Simulation summary

| Formula | Space group | Case | Functional | Result |
|---|---|---|---|---|
| Fe2CoCu | Pmmm, no. 47 | - | PBE | density of states within about 0.2 eV of the Fermi level 0.889 states/eV per atom; mean Fermi velocity 2.962 10⁵ m/s; spin polarisation near the Fermi level -58.25 %; largest spin moment on one atom 2.588 μB; shear modulus (Hill average) 48.96 GPa; Young's modulus (Hill average) 133.3 GPa |
| TiNbN2(11-20) surface | P-6m2, no. 187 | thickness t = 4.4 Å | PW91 | density of states within about 0.2 eV of the Fermi level 0.753 states/eV per atom |
| Zr2AlN MAX phase(10-10) surface | - | thickness t = 8.5 Å | PBE | density of states within about 0.2 eV of the Fermi level 0.726 states/eV per atom |
| HfTiSi2 | Pmn21 | (100) surface, 3.7 Å film | PBEsol | density of states within about 0.2 eV of the Fermi level 0.742 states/eV per atom |
| SnSi2CGe2(010) surface | Imm2, no. 44 | thickness t = 5.8 Å | vdW-DF-cx | density of states within about 0.2 eV of the Fermi level 0.352 states/eV per atom |
| 2H-niobium disulfide | P63/mmc, no. 194 | 2D form, 2-layer | vdW-DF-C09 | density of states within about 0.2 eV of the Fermi level 0.857 states/eV per atom |
| HfVSi4(010) surface | Amm2, no. 38 | thickness t = 3.6 Å | PBE | density of states within about 0.2 eV of the Fermi level 1.242 states/eV per atom |
| rocksalt yttrium bismuthide(001) surface | Fm-3m, no. 225 | thickness t = 18.7 Å | r2SCAN | density of states within about 0.2 eV of the Fermi level 0.089 states/eV per atom |
| Ti2CN | P4/mmm | (110) surface, 4.3 Å film | PBE | density of states within about 0.2 eV of the Fermi level 0.373 states/eV per atom |
| rocksalt lanthanum antimonide | Fm-3m, no. 225 | - | PBE | density of states within about 0.2 eV of the Fermi level 0.144 states/eV per atom; mean Fermi velocity 6.076 10⁵ m/s |
| thorium digermanide (ThGe2) | I41/amd, no. 141 | - | PBEsol | density of states within about 0.2 eV of the Fermi level 0.578 states/eV per atom |
| IrNiGeSi(110) surface | Pmm2, no. 25 | thickness t = 4.5 Å | PBEsol | density of states within about 0.2 eV of the Fermi level 0.647 states/eV per atom |
| alpha-AuTi3 | Pm-3m | (111) surface, 7.0 Å film | PBEsol | density of states within about 0.2 eV of the Fermi level 1.518 states/eV per atom |
| scandium nitride (ScN) | - | slab model of the (001) surface, ~11 Å thick, outermost Sc replaced by Ti | WC | density of states within about 0.2 eV of the Fermi level 0.305 states/eV per atom |
| Cu | Fm-3m | - | PBE+D3 | density of states within about 0.2 eV of the Fermi level 0.294 states/eV per atom; mean Fermi velocity 11.06 10⁵ m/s |
| manganese monogermanide (MnGe) | P213, no. 198 | (001)-oriented surface, thickness t = 4.8 Å | r2SCAN | density of states within about 0.2 eV of the Fermi level 0.528 states/eV per atom; spin polarisation near the Fermi level -26.98 %; largest spin moment on one atom 3.474 μB |